Computed values

| formula | system | functional | remark | result |
|---|---|---|---|---|
| near-interface O vacancy complexed with 2 H atoms at a-Al2O3/β-Ga2O3(-201) | 3.3 Å into the β-Ga2O3 from interface 1 | r2SCAN | one site in one model; a metastable level in HSE06; the same calculation in HSE06 missed its lab check | (+1/0) CTL referenced to the VBM of β-Ga2O3 1.75 eV |
| C on O's site near the interface of amorphous SiO2 on β-Ga2O3(-201) | 3.2 Å into the β-Ga2O3 from interface 1 | HSE06 | one site in one model; includes a wider rearrangement of the stack; an unsure charge correction; this method missed its lab check | (+4/-2) CTL referenced to the VBM of β-Ga2O3 2.88 eV |